O vacancy with added F near the interface of SiO2 on the polar faces of 4H-SiC (model 3), 0.8 Å into the amorphous SiO2 from interface 1, the Si face, (0001), of 4H-SiC against SiO2 / HSE (remark: one site in one model; the passivant doesn't stay bonded at the defect; its depth differs with its charge; this method missed its lab check) / Fermi level above the 4H-SiC VBM at which charge states +1 and 0 have equal formation energy: 1.41 eV
interstitial carbon near the 4H-SiC(0001)/Al2O3 interface, 0.7 Å into the amorphous Al2O3 from interface 1, the Si face, (0001), of 4H-SiC against Al2O3, bonded to 1 C + 3 Si at charge +2, bonded to 4 Si at charge -2 / TASK (remark: one site in one model; includes a wider rearrangement of the stack; the defect moves or rebonds away from this site; not converged with the cell's size; its depth differs with its charge; the same calculation in HSE06 missed its lab check) / Fermi level above the 4H-SiC VBM at which charge states +2 and -2 have equal formation energy: 1.32 eV